Computed values

formula	space group	system	method	remark	result
zinc-blende SiGe	F-43m	Mn on Si's site, an ordered alloy, charge -2, spin 5/2, about Td symmetry, nucleus: Si with 4 Ge at 2.39 to 2.40 Å, 7.88 Å from the atom with the most spin, mean of 12 alike	PBEsol on HSE06 geometries	-	net spin on the atom (in its Voronoi cell) 0.009 electrons
amorphous In2O3	-	O atom (bonded to 4 In; 3.04 Å from the defect) at an O vacancy holding one H (charge +1; as H on metal; the missing O was bonded to 4 In; nearest metals In at 1.9 Å, In at 2.2 Å, In at 2.2 Å, In at 2.7 Å and In at 3.4 Å)	r2SCAN	not checked against measurements; a learned potential made the glass; without the cell's charged background, about 0.2 eV higher per unit of positive charge; with the core hole its sign may differ	initial-state O 1s binding-energy shift (relative to its element's mean in the defect-free film) 0.08 eV; initial-state O 1s binding-energy shift (relative to the same atom without the defect) 0.08 eV
alpha-GaN	-	B_Ga-As_N associate, net charge +2 e	r2SCAN	-	Bader charge of Ga (one atom 3.9 Å from the defect's centre) 1.53 e
In-Ga-O in the amorphous phase (In:Ga at. ratio 2:1)	-	O atom (bonded to 3 In and 1 Ga at 1.85 to 2.36 Å) (the lower in coupling of 2 such), pristine structure from quench run 3	r2SCAN with semicore states	such values missed their lab check; a learned potential made the glass	quadrupole coupling C_Q of ¹⁷O -2.60 MHz